Computed values

formula; symmetry; system; theory; remark; trapping energy [eV]
stannite Cu2HgGeS4; I-42m; self-trapped hole; r2SCAN; no self-trapped carrier was found; 0.00